Simulation summary

N on C's site with added H near the interface of nitrided SiO2 on the polar faces of 4H-SiC, 1.4 Å into the 4H-SiC from interface 1, the Si face, (0001), of 4H-SiC against nitrided SiO2 / DFT (r2SCAN) (remark: one site in one model; its depth differs with its charge; not checked against measurements) / binding energy (positive if bound) relative to interstitial H 4.9 Å into the 4H-SiC, Fermi level at the VBM of 4H-SiC: 1.48 eV / energy gained by moving H from an interstitial site 4.9 Å into 4H-SiC to the bound site, E_F at the gap centre of 4H-SiC: 1.48 eV